First-principles data

## B8 BaO
r2SCAN results
remark: doubtful
mh* (harmonic average over directions): 0.881 m_e